Computed values

formula  symmetry  system  method  mean outward shift of the defect site's first shell of neighbours [Å]  largest shift of a host atom [Å]
monoclinic magnesium zinc oxide MgZnO2  C2/m, #12  neutral magnesium-on-zinc antisite, calculated in a cell of 32 atoms  PBE  -0.030  0.033
SnGe3  P63mc  neutral Sn vacancy, 32-atom cell  PBE  -0.331  0.513
monoclinic Si5C2Ge3  C2, #5  neutral germanium-on-silicon antisite (site 2 of 3), calculated in a cell of 30 atoms  PBE  0.036  0.036
rhombohedral indium gallium aluminum oxide InGaAl2O6  R3, #146  neutral missing gallium atom, calculated in a cell of 40 atoms  PBEsol  0.157  0.186
trigonal MoVS2Se2  P3m1, #156  neutral missing sulfur atom (next to 3 Mo), calculated in a cell of 24 atoms  PBE+D3(BJ)  -0.019  0.032
tetragonal calcium palladium phosphide CaPd2P2  I4/mmm, #139  neutral missing calcium atom, calculated in a cell of 25 atoms  r²SCAN  -0.002  0.017
orthorhombic tungsten molybdenum silicide WMoSi4  Cmmm, #65  neutral missing silicon atom (next to 3 Mo, 5 Si and 2 W), calculated in a cell of 36 atoms  PBEsol  -0.027  0.156
tetragonal Al4P3As  P-4m2, #115  neutral phosphorus-on-aluminum antisite (next to 4 P), 32-atom supercell at +1.5% (001) epitaxial strain  PBE  0.013  0.041